Computed values

| compound | space group | method | ΔE_f [eV per atom] |
|---|---|---|---|
| Hf₂GeC MAX phase | - | DFT (r2SCAN) | -0.89 |
| Y8Bi7Te9 | Cmm2 | r2SCAN+rVV10 | -1.23 |